Simulation summary

chalcopyrite BeSnP2 / HSE06 / calculated smallest valence-to-conduction band separation at the same k-point 1.76 eV
(100) orthorhombic NaOH surface in Pbcm, orthorhombic / r²SCAN / ionization potential (IP) 4.74 eV
(0001) trigonal Mg2SiO3(OH)2 surface in P31m, trigonal / r²SCAN+rVV10 (remark: may be polar) / surface energy σ 0.58 J/m^2
tetragonal Cu2CdO2 in I4_1/amd, tetragonal / r²SCAN+U+rVV10 / B0 108 GPa